monoclinic ordered W₀.₅Mo₀.₅Se₁.₅Te₀.₅ (space group #12); PBE+D3(BJ); hole mass (harmonic mean over directions): 1.134 m_e
monoclinic In₃Al₂GaP₃As₃ (space group #8); PBEsol+D3(BJ); hole mass (harmonic mean over directions): 0.148 m_e